DFT results

1. bare rutile SnO2(110), ordered monolayer of the amine C10H6F17N (R-NH2 → RNH2*, R = 1H,1H,2H,2H-perfluorodecyl), 2.33 molecules per nm², 1 per cell: BEEF-vdW on rev-vdW-DF2 geometries (remark: this kind of calculation missed its lab check; sensitive to the slab's thickness; such changes were mostly too negative) surface-dipole contribution to the work function change on coating (vacuum-level step, no band bending) -1.41 eV
2. bare Nb(110) surface, ordered monolayer of the carboxylic acid C13H26O2 (R-COOH → RCOO* + ½ H2, R = dodecyl), packing density 4.34 molecules/nm², 1 per supercell: r2SCAN+rVV10 on rev-vdW-DF2 geometries (remark: this kind of calculation missed its lab check; such changes were mostly too negative; a carboxylate has bent over, and binds through its carbon too) change in work function after coating (Δφ) -1.36 eV
3. unfunctionalized RuAl(110), ordered monolayer of the sulfonic acid C6H6O3S (R-SO3H → RSO3* + ½ H2, R = phenyl), packing density 3.19 molecules/nm², 2 per supercell: rev-vdW-DF2 (remark: this kind of calculation missed its lab check; r2SCAN+rVV10's magnetism here may be an artefact; such changes were mostly too negative; a ring has leant over, and binds through its carbons) change in work function after coating (Δφ) -1.40 eV
4. bare CoSi2(111), ending in a Si-Co-Si trilayer, ordered monolayer of the carboxylic acid C9H18O2 (R-COOH → RCOO* + ½ H2, R = octyl), packing density 4.1 molecules/nm², 2 per supercell: optB88-vdW on rev-vdW-DF2 geometries (remark: this kind of calculation missed its lab check; such changes were mostly too negative; noisy by about 0.05 eV) change in work function after coating (Δφ) -2.57 eV
5. uncoated beta-Ga2O3(010), ordered monolayer of the carboxylic acid C5H10O2 (R-COOH → RCOO* + H*, R = butyl, H* on a surface anion), packing density 1.46 molecules/nm², 1 per supercell: BEEF-vdW on rev-vdW-DF2 geometries (remark: this kind of calculation missed its lab check; such changes were mostly too negative) surface-dipole contribution to the work function change on coating (vacuum-level step, no band bending) -1.35 eV
6. unfunctionalized AlN(10-10), ordered monolayer of the alcohol C18H38O (R-OH → RO* + H*, R = octadecyl, H* on a surface anion), packing density 4.32 molecules/nm², 2 per supercell: BEEF-vdW on rev-vdW-DF2 geometries (remark: this kind of calculation missed its lab check; such changes were mostly too negative) surface-dipole contribution to the work function change on coating (vacuum-level step, no band bending) -0.09 eV
7. hydrogen-terminated silicon (111) surface with a single hydrogen atom on every outermost silicon atom, ordered monolayer of the alkene C8H7F9 (Si-H* + R-CH=CH2 → Si-CH2CH2R*, R = 1H,1H,2H,2H-perfluorohexyl), packing density 2.23 molecules/nm², 2 per supercell: BEEF-vdW on rev-vdW-DF2 geometries (remark: this kind of calculation missed its lab check; such changes were mostly too negative) surface-dipole contribution to the work function change on coating (vacuum-level step, no band bending) -0.16 eV
8. bare Ir(111) surface, ordered monolayer of the phosphonic acid C12H11O3P (R-PO(OH)2 → RPO3H* + ½ H2, R = biphenyl-4-yl), packing density 3.93 molecules/nm², 2 per supercell: rev-vdW-DF2 (remark: this kind of calculation missed its lab check; such changes were mostly too negative) change in work function after coating (Δφ) -2.15 eV
9. unfunctionalized GaN(10-10), ordered monolayer of the phosphonic acid C6H7O3P (R-PO(OH)2 → RPO3H* + H*, R = phenyl, H* on a surface anion), packing density 2.43 molecules/nm², 2 per supercell: rev-vdW-DF2 (remark: this kind of calculation missed its lab check; such changes were mostly too negative; protons moved, so the layer isn't quite the equation's product) surface-dipole contribution to the work function change on coating (vacuum-level step, no band bending) 0.46 eV
10. bare Ag(111) surface, ordered monolayer of the sulfonic acid C12H26O3S (R-SO3H → RSO3* + ½ H2, R = dodecyl), packing density 4.63 molecules/nm², 1 per supercell: optB88-vdW on rev-vdW-DF2 geometries (remark: this kind of calculation missed its lab check; such changes were mostly too negative; noisy by about 0.05 eV) change in work function after coating (Δφ) -1.12 eV
11. bare Pt(111) surface, ordered monolayer of the alkyne C10H18 (R-C≡CH → RCC* + ½ H2, R = octyl), packing density 5 molecules/nm², 1 per supercell: optB88-vdW on rev-vdW-DF2 geometries (remark: this kind of calculation missed its lab check; such changes were mostly too negative; noisy by about 0.05 eV) change in work function after coating (Δφ) -2.24 eV
12. bare rutile GeO2(110), ordered monolayer of the alcohol C12H26O (R-OH → RO* + H*, R = dodecyl, H* on a surface anion), 4.2 molecules per nm², 3 per cell: r2SCAN+rVV10 on rev-vdW-DF2 geometries (remark: this kind of calculation missed its lab check; sensitive to the slab's thickness; such changes were mostly too negative; protons moved, so the layer isn't quite the equation's product) surface-dipole contribution to the work function change on coating (vacuum-level step, no band bending) -2.27 eV